Simulation summary

Within PBE, the (100) surface of niobium diarsenide (C2/m, No. 12) (8.1 Å thick film) (remark: doubtful: it includes the strain energy of another functional's geometry) is found to have an E_surf of 1.43 J m-2.
Within r2SCAN, Ir2O8TiW (Immm, No. 71) is found to have a volume of 10.8 Å³ per atom.
Va_{Zr} (q = 0) in zincblende zirconium monocarbide (32-atom host supercell) was studied in r2SCAN, where its average outward relaxation of the first-neighbor shell around the defect equals 0.353 angstrom and its maximum host-atom displacement Δr_max equals 0.353 angstrom.
GeO8Sn2Zr (I-4, No. 82) was studied in rigid-ion Morse (force field), where its volume equals 11.0 Å³ per atom.